First-principles data

Within r2SCAN+rVV10, ordered Ba<sub>2</sub>GeTe<sub>2.5</sub>Se<sub>1.5</sub> (P1) is found to have a formation energy of -1.4 eV/atom. Within DFT (r2SCAN), Mn2Si (I4/mmm) is found to have a formation energy of -0.2 eV/atom. Within DFT (r2SCAN), NaEuP2S6 (P-1) is found to have a formation energy of -1.0 eV/atom. Within DFT (r2SCAN), Fe<sub>4</sub>Al<sub>3</sub> (I4/mmm) is found to have a formation energy of -0.2 eV/atom.